Computed values

| compound | symmetry | method | result |
|---|---|---|---|
| Cu2PuS3 | P21/m | r2SCAN+rVV10 | mean Bader basin volume (Cu) 13.0 Å³; mean Bader basin volume (Pu) 18.5 Å³; mean Bader basin volume (S) 23.5 Å³ |
| Hf3Zn4Al2 | C2/m | DFT-r2SCAN | mean Bader basin volume (Hf) 16.0 Å³; mean Bader basin volume (Zn) 18.7 Å³; mean Bader basin volume (Al) 14.2 Å³ |
| cubic BaFeO3 | Pm-3m | r2SCAN+U | mean Bader basin volume (Ba) 19.8 Å³; mean Bader basin volume (Fe) 7.1 Å³; mean Bader basin volume (O) 11.7 Å³ |
| Rb2Pd2US4 | C2/m | DFT-r2SCAN | mean Bader basin volume (Rb) 27.1 Å³; mean Bader basin volume (Pd) 18.5 Å³; mean Bader basin volume (U) 18.6 Å³; mean Bader basin volume (S) 26.9 Å³ |
| α-sodium iridate | - | DFT-r2SCAN | mean Bader basin volume (Na) 7.6 Å³; mean Bader basin volume (Ir) 13.0 Å³; mean Bader basin volume (O) 13.1 Å³ |
| C16H16N2OS | P-1 | r2SCAN+rVV10 | mean Bader basin volume (C) 10.1 Å³; mean Bader basin volume (H) 6.3 Å³; mean Bader basin volume (O) 16.9 Å³; mean Bader basin volume (N) 13.8 Å³; mean Bader basin volume (S) 30.5 Å³ |
| KNaMnSe3 | P-1 | r2SCAN+rVV10 | mean Bader basin volume (K) 22.1 Å³; mean Bader basin volume (Na) 9.6 Å³; mean Bader basin volume (Mn) 12.1 Å³; mean Bader basin volume (Se) 36.7 Å³ |
| Zr2CrB6 | P6/mmm | DFT-r2SCAN | mean Bader basin volume (Zr) 11.4 Å³; mean Bader basin volume (Cr) 9.8 Å³; mean Bader basin volume (B) 9.0 Å³ |
| Heusler Co2MnSn | - | DFT-r2SCAN | mean Bader basin volume (Co) 12.8 Å³; mean Bader basin volume (Mn) 11.1 Å³; mean Bader basin volume (Sn) 16.0 Å³ |
| BaAgAsTe3 | P21/m | r2SCAN+rVV10 | mean Bader basin volume (Ag) 21.2 Å³; mean Bader basin volume (Ba) 28.3 Å³; mean Bader basin volume (As) 20.4 Å³; mean Bader basin volume (Te) 37.8 Å³ |
| TiNbP | Pnma | DFT-r2SCAN | mean Bader basin volume (Ti) 10.3 Å³; mean Bader basin volume (Nb) 15.9 Å³; mean Bader basin volume (P) 18.8 Å³ |
| Sr2InN | Cmcm | r2SCAN+rVV10 | mean Bader basin volume (Sr) 20.5 Å³; mean Bader basin volume (In) 40.6 Å³; mean Bader basin volume (N) 21.0 Å³ |
| TlIn(SeO4)2 | C2/m | DFT-r2SCAN | mean Bader basin volume (Tl) 31.0 Å³; mean Bader basin volume (In) 11.4 Å³; mean Bader basin volume (Se) 8.5 Å³; mean Bader basin volume (O) 16.6 Å³ |
| SrY5In3 | P63/mcm | DFT-r2SCAN | mean Bader basin volume (Sr) 21.2 Å³; mean Bader basin volume (Y) 21.2 Å³; mean Bader basin volume (In) 45.9 Å³ |
| Na2CeSnI8 | P2/m | r2SCAN+rVV10 | mean Bader basin volume (Na) 10.0 Å³; mean Bader basin volume (Ce) 21.7 Å³; mean Bader basin volume (Sn) 22.8 Å³; mean Bader basin volume (I) 52.1 Å³ |
| La12Ni6Ga | Im-3 | DFT-r2SCAN | mean Bader basin volume (La) 28.5 Å³; mean Bader basin volume (Ni) 22.6 Å³; mean Bader basin volume (Ga) 40.9 Å³ |